Computed values

1. corundum (Al2O3), pair made of a Mg substitutional on Al and an Al vacancy, charge -1, spin 1/2, about C1 symmetry, nucleus: Al with 6 O at 1.85 to 1.96 Å, 3.98 Å from the atom with the most spin: PBEsol on HSE06 geometries (remark: the ground state is unsure) ²⁷Al nuclear quadrupole coupling constant (NQCC) 2.44 MHz, Voronoi spin population of the atom 0.006 electrons
2. w-AlN, As substitutional on N, charge +1, spin 1/2, about C3v symmetry, nucleus: Al with 4 N at 1.88 to 1.90 Å, 3.61 Å from the atom with the most spin, mean of 6 alike: r²SCAN on HSE06 geometries ²⁷Al nuclear quadrupole coupling constant (NQCC) -1.89 MHz, Voronoi spin population of the atom -0.001 electrons